At the hybrid DFT (HSE06) level, Ni at a substitutional site (NiGe) in diamond-cubic germanium (Fd-3m, cubic) shows a shortest Ni–Ge bond length, q = 0 of 2.26 angstrom, a Ni off-site displacement, q = 0 of 0.18 angstrom, a shortest Ni–Ge bond length, q = -1 of 2.29 angstrom, a Ni off-site displacement, q = -1 of 0.12 angstrom, a shortest Ni–Ge bond length, q = -2 of 2.24 angstrom and a Ni off-site displacement, q = -2 of 0.04 angstrom.
At the hybrid DFT (HSE06) level, interstitial Ni in alpha-GeTe (R3m) shows a shortest Ni–Ge bond length, q = +1 of 2.56 angstrom and a shortest Ni–Ge bond length, q = 0 of 2.32 angstrom.